ordered Mg1.5Zn1.5Al2N4 (space group C2, No. 5), uniaxially strained by +3% along [010], zero transverse strain / MACE-MPA-0 (machine-learned potential) / elastic strain energy 7.777 meV/atom / σ (uniaxial, tension positive) 6.953 GPa
Al2NP (space group R3m, No. 160), under biaxial strain of -0.75% in the (0001) plane / optB86b-vdW / elastic strain energy 1.246 meV/atom / ⟨σ∥⟩ (tension positive) -1.697 GPa